First-principles data

r2SCAN on r2SCAN+rVV10 geometries predicts that a Cl atom (bonded to Cl, and to Hf of the surface; accepting an H bond from O) of intact adsorbed Cl2 on monoclinic HfO2(001) hydroxylated to 7.6 bridged OH groups/nm² (surface coverage 0.95 nm⁻²) has a Cl Bader charge (ground state) of -0.03 e.

HSE06-D3(BJ)//r2SCAN+rVV10 gives the etch step (*C)3Si• + HF(g) → (*C)3SiF + H(g) (the dangling bond taking F from HF) on H/4H-SiC(0001) at a coverage of one H on every surface Si site (simulation cell of 0.98 nm²) (remark: not checked against measurements; on the hexagonally stacked one of this polytype's two terraces) an adsorption energy ΔE_ads of the unreacted species (more negative = more strongly bound) of -0.19 eV, an energy of the separated products relative to the separated reactants of -0.63 eV and a reaction energy before product desorption (relative to isolated reactants) of -0.43 eV.